Computed values

Q: What does GGA-PBEsol give for the band of the Ru-O stretch of O bonded to Mo and Ru (mixed with the skeletal bend at Mo bonded to Cl, two O and three Ru; Mo-Cl stretch of Cl bonded to Mo; the higher in wavenumber of 2 such; one mode per cell) at the reacting site after the step MoO2Cl2 → MoO2Cl* + Cl* on pristine Ru(0001) (1.0 nm² cell) (remark: such values missed their lab check in r2SCAN+rVV10; the product may have lower forms)?
A: The harmonic frequency is 439 1/cm.

Q: What does r²SCAN give for an In atom (bonded to 5 O; 3.95 Å from the defect) at an O vacancy (charge 0; the missing O was bonded to 3 In; nearest metals In at 1.7 Å, In at 2.0 Å, In at 2.1 Å, In at 3.7 Å and In at 3.7 Å) in amorphous indium gallium oxide with an atomic In:Ga ratio of 3:1 (remark: not checked against measurements; a learned potential made the glass; the structure isn't a minimum in HSE06; it may ionize in a larger cell; with the core hole its sign may differ)?
A: The initial-state contribution to the In 1s binding energy shift from the average over In atoms in the defect-free film is 0.05 eV and the initial-state In 1s core-level shift (CLS) from the same atom's binding energy in the pristine structure is 0.02 eV.

Q: What does rev-vdW-DF2 give for CH3CNCH3 adsorbed on Si-terminated IrSi(011) (axes b < a < c)?
A: The net atoms-in-molecules (AIM) charge of the adsorbate is -0.46 e, the adsorption-induced work function change at a coverage of one adsorbate per 1.57 nm² is -0.70 eV and the largest harmonic frequency of the adsorbed species is 3045 1/cm.

Task: estimate the r2SCAN on HSE06 geometries result for a Fe dopant on an Al site in alpha-aluminum(III) oxide (R3̄c) (charge +1, spin 1, about C1 symmetry, nucleus: O with 1 Fe at 1.87 Å and 3 Al at 1.88 to 2.03 Å, 1.87 Å from the atom with the most spin, the higher in isotropic coupling's size of 2 such).
Answer: quadrupolar coupling constant χ of oxygen-17 -4.58 MHz and Voronoi spin population of the atom 0.024 electrons

Q: What does r²SCAN give for an O atom (neighbours Ga at 2.02 Å (which has 4 O), Zn at 2.03 Å (4 O), In at 2.14 Å (5 O), In at 2.15 Å (5 O); 2.39 Å from the defect) at an O vacancy (charge 0; the missing O was bonded to 1 In, 1 Ga and 2 Zn; nearest metals Ga at 1.7 Å, In at 1.8 Å, Zn at 1.9 Å, Zn at 2.8 Å and Zn at 2.9 Å) in amorphous In-Ga-Zn-O (In:Ga:Zn = 5:1:6) (remark: such values missed their lab check; a learned potential made the glass)?
A: The C_Q(¹⁷O) is 2.41 MHz and the EFG asymmetry parameter η is 0.79.

Q: What does ωB97M-V give for the gas-phase reaction IrCp(cod) + NH3 → Ir(NH2)(cod) + CpH (cod: 1,5-cyclooctadiene)?
A: The imaginary frequency of the transition state (absolute value) is 942 1/cm, the N···H separation in the TS structure for the bond undergoing scission is 1.492 Å, the Ir···C separation in the TS structure for the bond undergoing scission is 3.191 Å, the C···H separation in the TS structure for the nascent bond is 1.251 Å and the Ir···N separation in the TS structure for the nascent bond is 2.052 Å.

Task: estimate the HSE result for polar orthorhombic (Pca21) Hf0.5Zr0.5O2 with La on 6.25% of the cation sites, Sc on 6.25% of the cation sites and compensating vacancies on 3.12% of the O sites (stress-free, one quasi-random Hf14Zr14La2Sc2O62 cell) (remark: not checked against measurements; the polar phase is strongly distorted).
Answer: mean optical dielectric constant 4.46

Task: estimate the transition-state theory with Eckart tunneling on PW6B95-D3(BJ)//ωB97X-D3(BJ) result for the gas-phase reaction Si(CH3)3(NHSi(CH3)3) + HOSiH2OSiH2OH → Si(CH3)3(OSiH2OSiH2OH) + Si(CH3)3(NH2) (second reactant: a molecular model of a pair of neighbouring silanols; surface modeled: silica) (remark: not checked against measurements; a proton relay through the neighboring OH wasn't searched, and can be far lower).
Answer: log10 of the bimolecular rate constant in cm³/(molecule·s) at 100 °C (high-pressure limit) -25.5, log10 of the bimolecular rate constant in cm³/(molecule·s) at 200 °C (high-pressure limit) -24.0, log10 of the bimolecular rate constant in cm³/(molecule·s) at 300 °C (high-pressure limit) -23.0 and log10 of the bimolecular rate constant in cm³/(molecule·s) at 400 °C (high-pressure limit) -22.2

Q: What does PBE0-D3(BJ)//ωB97X-D3(BJ) give for an intermediate of the gas-phase ligand exchange NbBr5 + Al(CH3)3 → Nb(CH3)Br4 + Al(CH3)2Br (singlet, with both the old and the new bonds) (remark: not checked against measurements)?
A: The enthalpy at 298 K with respect to the infinitely separated reactants is -74.7 kJ/mol.

Task: estimate the r²SCAN result for an In atom (bonded to 5 O at 2.01 to 2.27 Å) in a-InGaZnO₄ at a low density of 4.75 g/cm³ (defect-free, quenched sample 4) (remark: such values missed their lab check, which had only other elements; a learned potential made the glass).
Answer: ¹¹⁵In quadrupolar coupling constant C_Q -193 MHz and EFG asymmetry parameter η 0.62

Q: What does r2SCAN+rVV10//rev-vdW-DF2 give for adsorbed HCl on Al₃Sc(111) (mixed Al/Sc termination, Cl precoverage 8.6 nm⁻²) (1.16 nm² cell) (remark: the same calculation in rev-vdW-DF2 missed its lab check on clean surfaces)?
A: The adsorption energy, with more negative values meaning stronger binding is -0.22 eV.

Q: What does detailed balance with unit sticking on r2SCAN+rVV10//rev-vdW-DF2 give for CH₃CCH on the Al/Co-terminated (110) surface of CoAl (remark: the same calculation in rev-vdW-DF2 missed its lab check on binding energies; the slab's lower magnetic state isn't used)?
A: The log10(k_des/s⁻¹) at 200 °C is -17.2, the log10(k_des/s⁻¹) at 300 °C is -11.2 and the log10(k_des/s⁻¹) at 400 °C is -6.9.